First-principles data

| crystal | space group | system | theory | remark | surface formation energy [J/m2] | measured |
|---|---|---|---|---|---|---|
| Sc2Au4ZnAl | P4/mmm | (112) surface | DFT-r2SCAN | - | 1.16 | - |
| (-111)-oriented triclinic SbBr₂Cl₉ surface | P-1 | - | r²SCAN+rVV10 | - | 0.10 | - |
| (001)-oriented orthorhombic potassium thioarsenate surface | Pnma | - | DFT-r2SCAN | - | 0.23 | - |
| Fe4Ir | I4/m | (101) surface | DFT-r2SCAN | - | 2.64 | - |
| (10-1)-oriented triclinic ordered TlSbTe₀.₂₅S₁.₇₅ surface | P1 | - | r²SCAN+rVV10 | - | 0.33 | - |
| 4H-Ge | P63/mmc | (10-11) surface | DFT-r2SCAN | - | 1.16 | Ge (Fd-3m): surface energy = 1.06 J/m² ({111} implied) |
| (210)-oriented cubic Sn₄Mn₈MoNb₃ surface | Pm-3m | - | DFT-r2SCAN | - | 1.45 | - |
| (001)-oriented orthorhombic AlYB₄ surface | Pbam | - | DFT-r2SCAN | - | 1.94 | - |
| (20-21)-oriented hexagonal WBeN₂ surface | P6₃mc | - | DFT-r2SCAN | may be polar | 2.64 | - |
| (10-14)-oriented rhombohedral Ta₃O surface | R-3c | - | DFT-r2SCAN | - | 2.23 | - |
| (110)-oriented tetragonal lithium aluminate surface | I-42d | - | DFT-r2SCAN | - | 1.82 | - |
| (112)-oriented tetragonal ordered Ta₀.₁₂₅Nb₀.₈₇₅Mn₂Sn surface | I4mm | - | DFT-r2SCAN | - | 1.39 | - |
| (120)-oriented orthorhombic Mo₄CP₂ surface | Pbam | - | DFT-r2SCAN | - | 1.96 | - |
| (20-21)-oriented hexagonal BeY₂Si₃ surface | P6/mmm | - | DFT-r2SCAN | - | 1.17 | - |
| InCrO3 | R3c | (11-20) surface | DFT-r2SCAN | - | 1.65 | - |
| (221)-oriented rock-salt cadmium telluride surface | - | - | r²SCAN+rVV10 | perhaps lowered by a distortion | 0.49 | - |
| (111)-oriented tetragonal Co₂YLuC₂ surface | P4₂/mcm | - | DFT-r2SCAN | - | 1.89 | - |
| (210)-oriented orthorhombic TaHfBiO₆ surface | Pna2₁ | - | DFT-r2SCAN | - | 0.89 | - |
| Hf3O | R-3c | (01-12) surface | DFT-r2SCAN | - | 2.22 | - |
| (21-31)-oriented rhombohedral AlBe₃Ni₈Si₄ surface | R3 | NSP calculation | DFT-r2SCAN | - | 2.29 | - |
| (121)-oriented orthorhombic aluminum monoxycarbide surface | Pna2₁ | - | DFT-r2SCAN | - | 1.97 | - |
| (210)-oriented cubic silver indium sulfide surface | Fd-3m | - | DFT-r2SCAN | - | 0.43 | - |
| (21-31)-oriented hexagonal Ru₃LuB₂ surface | P6/mmm | - | DFT-r2SCAN | - | 2.39 | - |
| (111)-oriented cubic Fe₃CoN₄ surface | P-43m | - | DFT-r2SCAN | - | 1.38 | - |
| (112)-oriented monoclinic ZrCrY₂O₆ surface | P2₁/c | - | DFT-r2SCAN | - | 1.07 | - |
| (012)-oriented orthorhombic CaBeC₂O₆ surface | C222₁ | - | DFT-r2SCAN | perhaps lowered by a distortion | 0.53 | - |
| (110)-oriented cubic barium iodide surface | Fm-3m | - | DFT-r2SCAN | - | 0.18 | - |
| (01-12)-oriented rhombohedral chromium(III) fluoride surface | R-3c | - | r²SCAN+U | - | 0.99 | - |
| (11-26)-oriented rhombohedral CoFe₂Mn₂ surface | R3m | - | DFT-r2SCAN | - | 2.22 | - |
| (20-3)-oriented monoclinic NiCo₃Y₆ surface | Cm | - | DFT-r2SCAN | - | 0.91 | - |
| (023)-oriented orthorhombic Cr₂GeN surface | Cmcm | - | DFT-r2SCAN | - | 1.23 | - |
| (01-11)-oriented trigonal MnMgCaN₂ surface | P3m1 | - | DFT-r2SCAN | - | 1.01 | - |